DFT results

| formula | symmetry | system | functional | remark | defect formation enthalpy ΔHf [eV] |
|---|---|---|---|---|---|
| B2 O6 Sn1 Ti1 | R-3, rhombohedral | neutral vacancy on the O sublattice, 40-atom cell, from the pure elements | BLYP | doubtful: it includes the strain energy of another functional's geometry | 6.16 |
| Mn1 Si1 Y1 | Pnma, orthorhombic | neutral Si on the Mn site, 24-atom cell, from the pure elements | DFT-PBEsol | - | -0.33 |
| Al9 Cu2 Ir1 | P4/mmm, tetragonal | neutral vacancy on the Ir sublattice, 48-atom cell, from the pure elements | DFT-PBEsol | - | 2.43 |
| KThCuS3 | Cmcm | neutral S vacancy (5-fold site), 36-atom cell, from the pure elements | MACE-MPA-0 (machine-learned potential) | - | 3.77 |
| Cd4Se3Te | P-4m2 | neutral Te vacancy, 32-atom cell, from the pure elements | vdW-DF3-opt1 | doubtful: it includes the strain energy of another functional's geometry | 2.56 |
| Al1 Au6 La2 | P-3m1, trigonal | neutral Au on the La site, 27-atom cell, from the pure elements | DFT-PBEsol | - | 3.28 |
| Br3 Cl3 Zr2 | P-62m, hexagonal | neutral vacancy on the Zr sublattice, 24-atom cell, from the pure elements | r²SCAN+D3(BJ) | - | 1.66 |
| Hf1 Mo1 Pd1 Ti1 | P4mm, tetragonal | neutral Hf on the Pd site, 32-atom cell, from the pure elements | DFT-PBEsol | - | 2.05 |